Calculated properties

CaMgAu (I4/mmm, no. 139)
functional: r²SCAN
imaginary part of the dielectric constant due to interband transitions at 3 eV: 4.1
imaginary part of the dielectric constant due to interband transitions at 5 eV: 3.8

BaAu2Zn2 (I4/mmm, no. 139)
functional: r²SCAN
C11: 87.8 GPa
C12: 42.5 GPa
C13: 57.5 GPa
C33: 73.3 GPa
C44: 21.9 GPa
C66: 7.9 GPa

Ba2Au2SnAs (P-6m2)
functional: r²SCAN
remark: metallic, and in good metals electrons carry most of the heat
electron thermal conductivity k_e at room temperature (WF law): 6.6 W m⁻¹ K⁻¹
ratio of bulk modulus to shear modulus: 2.10
speed of sound (longitudinal): 3.25 km/s
S-wave velocity V_S: 1.75 km/s
average sound speed v_avg: 1.96 km/s
Debye temperature T_D: 188 K
minimum phonon thermal conductivity: 0.39 W m⁻¹ K⁻¹

La3In4Al2 (C2/m, no. 12)
functional: r²SCAN
mean Bader atomic volume of lanthanum: 25.1 Å3
mean Bader atomic volume of indium: 31.3 Å3
mean Bader atomic volume of aluminum: 21.5 Å3

NbMnPt6 (P4/mmm, no. 123)
functional: r²SCAN
DOS(E_F) (with SOC): 0.48 per eV per atom
atomization energy per atom with SOC: 5.69 eV atom⁻¹

LiTeF5 (Cc)
functional: r²SCAN
valence-band hole effective mass at an angle of 2° to c: 4.4 mₑ
effective hole mass along a direction tilted 2° from the normal to the b–c plane: 7.8 mₑ
hole mass along the b-axis: 17 mₑ

ErAlGe (Cmcm, no. 63)
functional: r²SCAN
minimum aluminum–germanium bond distance d_min: 2.70 angstrom
minimum erbium–germanium bond distance d_min: 2.90 angstrom

PtAu2F8 (P-1, no. 2)
functional: r2SCAN+rVV10
C45: 6.6 GPa
C46: -0.6 GPa
C56: -2.3 GPa

La6FeCoIn2 (I4mm, no. 107)
functional: r²SCAN
volume: 29 A^3/atom

Ba2Au3Sn4Ge (P-4m2, no. 115)
functional: r²SCAN
DOS(E_F) (with SOC): 0.42 per eV per atom

BiAlCrO6 (P42nm, no. 102)
functional: r²SCAN
ΔE to next VB (same spin): 0.00 eV

HfNb2Re3 (P4/mmm, no. 123)
functional: r²SCAN
spectral position of the reflectivity minimum: 440 nm
reflectance at the local minimum of the reflection spectrum: 51 %

TbFe2Al10 (Cmcm, no. 63)
functional: r²SCAN
largest local spin moment inside an atomic sphere, neglecting 4f moments: 0.86 μB
relative energy of the lowest-lying non-altermagnetic spin structure (lowest altermagnet taken as zero): -5.3 meV per magnetic atom

BaCuSb (P63/mmc, no. 194)
functional: r2SCAN+rVV10
ε_1 at 633 nm: 13
imaginary part of the dielectric function at 633 nm: 21

MgTiPd2Bi2 (I-42d, no. 122)
functional: r²SCAN
mean Bader atomic volume of magnesium: 6.7 Å3
mean Bader atomic volume of titanium: 12.4 Å3
mean Bader atomic volume of palladium: 24.5 Å3
mean Bader atomic volume of bismuth: 30.8 Å3

SrLa2Ni4Ga2 (C2/m)
functional: r²SCAN
heat of formation: -0.4 eV atom⁻¹